With DFT-PBEsol, we obtain for the band of the antisymmetric In-C stretch of CH3 bonded to In (one mode per cell) at the reacting site after the step Hf-O-H* + InMe3 → Hf-O-InMe2* + CH4 (earlier: HfCl4 binds at O-H and loses Cl as HCl, then H2O replaces the grafted group's Cl with OH, releasing HCl (three times)) on (101)-oriented alpha-cristobalite SiO<sub>2</sub> with 4.9 Q3 Si-OH surface sites per nm² (supercell cross-section 1.6 nm²) (remark: the product may have lower forms) a bond length averaged over the stretching bonds of 2.129 Å.
Calculations on the band of the Mo-Cl stretch of Cl bonded to Mo (one mode per cell) at the reacting site after the step MoCl5 → MoCl4* + Cl* on m-HfO<sub>2</sub>(-111) surface without adsorbates (supercell cross-section 1.3 nm²) with DFT-PBEsol (remark: the product may have lower forms) yield a bond length averaged over the stretching bonds of 2.246 Å.
With r²SCAN+rVV10, we obtain for the band of the symmetric Co-C stretch of CH bonded to two C and Co (one mode per cell) at the reacting site after the step CoCp(CO)2 → Co(C5H5)(CO)* + CO* on uncovered (0001) face of ruthenium (supercell cross-section 1.0 nm²) (remark: the product may have lower forms) a bond length averaged over the stretching bonds of 2.062 Å, a bond-parallel Cartesian force constant k<sub>∥</sub> between the two bonded atoms of 5.4 eV/Å² and a band composition (share of the assigned motion) of 73 %.
Calculations on the band of the symmetric In-O stretch of OH bonded to three In (mixed with the In-O stretch of OH bonded to Hf and In; one mode per cell) at the reacting site after the step O-H* + HfCl4 → O-HfCl3* + HCl on hydroxylated bixbyite In<sub>2</sub>O<sub>3</sub>(111) surface with 3.4 bridging OH/nm² (supercell cross-section 1.8 nm²) with DFT-PBEsol (remark: the product may have lower forms) yield a bond length averaged over the stretching bonds of 2.277 Å.
Calculations on the band of the Al-C stretch of CH3 bonded to Al (one mode per cell) at the reacting site after the step AlHMe2 → AlMe2* + H* on uncovered (110) face of molybdenum (supercell cross-section 1.1 nm²) with r²SCAN+rVV10 (remark: the product may have lower forms) yield a bond length averaged over the stretching bonds of 1.955 Å and a bond-parallel Cartesian force constant k<sub>∥</sub> between the two bonded atoms of 11.4 eV/Å².
Calculations on the band of the symmetric Ir-C stretch of CH bonded to two C and Ir (one mode per cell) at the reacting site after the step RuCp2 → Ru(C5H5)* + C5H5* on uncovered (111) face of iridium (supercell cross-section 1.0 nm²) with r²SCAN+rVV10 (remark: the product may have lower forms) yield a bond length averaged over the stretching bonds of 2.194 Å, a bond-parallel Cartesian force constant k<sub>∥</sub> between the two bonded atoms of 3.9 eV/Å² and a band composition (share of the assigned motion) of 61 %.
Calculations on the band of the O-H stretch of OH bonded to Si (one mode per cell) at the reacting site after the step H2O(g) → OH* + H* (at the two atoms of one dimer (bare Si and bare Ge)) on clean Si(001)-(2×1) surface (supercell cross-section 2.4 nm²) with rev-vdW-DF2 (remark: the product may have lower forms) yield a bond length averaged over the stretching bonds of 0.973 Å.
With rev-vdW-DF2, we obtain for the band of the antisymmetric P-H stretch of PH2 bonded to Si (one mode per cell) at the reacting site after the step PH3(g) → PH2* + H* (at the two atoms of one dimer (bare Si and bare Si)) on clean Si0.75Ge0.25(001)-2×1 (2.4 nm² cell) (remark: the product may have lower forms) a bond length averaged over the stretching bonds of 1.437 Å.
Calculations on the band of the symmetric C-H stretch of CH2 bonded to C and Zn (one mode per cell) at the reacting site after the step O-H* + ZnEt2 → O-ZnEt* + C2H6 on amorphous InGaZnO4 with 6.9 OH per nm² (1.2 nm² cell) with r²SCAN+rVV10 (remark: one small patch, and a learned potential made the glass; the product may have lower forms) yield a bond length averaged over the stretching bonds of 1.095 Å.
With rev-vdW-DF2, we obtain for the band of the N-H stretch of weakly hydrogen-bonded NH bonded to three Ga (one mode per cell) at the reacting site before the step N-H* + HfCl4 → N-HfCl3* + HCl on GaN(10-10), with one NH2 on each top Ga and one H on each top N (1.0 nm² cell) a bond length averaged over the stretching bonds of 1.037 Å.
With r²SCAN+rVV10, we obtain for the band of the symmetric Si-N stretch of NH bonded to two Si (mixed with the skeletal bend at Si bonded to C, N and two O; antisymmetric Si-O stretch of O bonded to C and Si; the higher in wavenumber of 2 such; one mode per cell) at the reacting site after the step N-H* + Si(nPr)(OMe)3 → N-Si(nPr)(OMe)2* + MeOH on β-Si3N4(0001) with 6.0 NH2 and 6.0 NH per nm² (1.5 nm² cell) (remark: the product may have lower forms) a bond length averaged over the stretching bonds of 1.725 Å, a bond-parallel Cartesian force constant k<sub>∥</sub> between the two bonded atoms of 18.6 eV/Å² and a band composition (share of the assigned motion) of 24 %.
Calculations on the band of the O-H stretch of OH bonded to two Zr (one mode per cell) at the reacting site after the step O-H* + HfCl4 → O-HfCl3* + HCl on hydroxylated m-ZrO<sub>2</sub>(-111) with 4.5 bridging OH/nm² (supercell cross-section 1.3 nm²) with DFT-PBEsol (remark: the product may have lower forms) yield a bond length averaged over the stretching bonds of 0.979 Å.